Simulation summary

crystal & case & functional & remark & core-level O 1s binding-energy shift (relative to its element's mean in the defect-free film) [eV] \\
\hline
underdense amorphous InGaZnO$_{4}$ of density 5.24 g/cm³ & O atom (neighbours Zn at 1.84 Å (which has 3 O), Ga at 1.86 Å (4 O), Zn at 1.90 Å (4 O); 3.05 Å from the defect) at an O vacancy (charge +2; the missing O was bonded to 2 Ga and 1 Zn; nearest metals Zn at 2.8 Å, Ga at 3.0 Å, Ga at 3.1 Å, Ga at 3.1 Å and Zn at 3.1 Å) & r²SCAN ΔSCF & not checked against measurements; a learned potential made the glass; includes a lasting rearrangement of the glass; without the cell's charged background, about 0.2 eV higher per unit of positive charge & 0.71 \\